DFT results

Co4Pt3 [I4/mmm] by MACE-MPA-0 (machine-learned potential) → formation enthalpy -0.05 eV/atom
zinc blende mercuric oxide by HSE06 → calculated E_gap 0.00 eV; vs experiment: HgO (Pnma): band gap = 2.2 eV
YMgAsO [P4/nmm] by r²SCAN → volume per atom 18.4 Å³ per atom
Cu7Ag2 [P-31m] by GGA-PBEsol (remark: doubtful) → density of electronic states g(E) within roughly 0.2 eV on either side of the Fermi level 0.267 states/eV per atom
Ba6HfZr3O14 [Amm2] by r²SCAN (remark: doubtful) → directional harmonic mean hole mass ⟨1/mh*⟩⁻¹ 1.482 m0
Hf2Cu2GaSiAs2 [P-4m2] by PET-OMat-S (machine-learned potential) → K0 119 GPa
Nb5Pd [Cmmm] by r²SCAN → density of electronic states g(E) within roughly 0.2 eV on either side of the Fermi level 0.808 states/eV per atom
D03-ordered triiron aluminide, +1.5% [110] uniaxial strain by LDA (VWN) → density of electronic states g(E) within roughly 0.2 eV on either side of the Fermi level 1.035 states/eV per atom, average electron speed at the Fermi level 2.069 10⁵ m/s, degree of spin polarisation around EF -15.04 %, largest local spin magnetic moment μ_spin 2.278 μ_B; vs experiment: unstrained Fe3Al (ordered bcc, Fm-3m): ordered moment = 2.14 μB (for Fe, Fe site with eight Fe neighbours)